{"formula": "gaseous ZrCpH3⁻", "case": "doublet, anion of: (cyclopentadienyl)trihydridozirconium", "xc": "ωB97X-D3(BJ)", "minimum Hirshfeld spin population ρs among H atoms bonded only to the central Zr": 0.01, "highest Hirshfeld spin population ρ_spin of an individual monatomic H ligand on the central Zr": 0.02}